First-principles data

anti-NiAs-type NbN
functional: revPBE
remark: doubtful: it includes the strain energy of another functional's geometry
E − E(WC-type): 24.53 meV atom⁻¹

WN in P63mc
functional: revPBE
remark: doubtful: it includes the strain energy of another functional's geometry
E − E(WC-type): -9.92 meV atom⁻¹

WP in P63/mmc
functional: PET-OMat-S (machine-learned potential)
E − E(WC-type): 698.2 meV atom⁻¹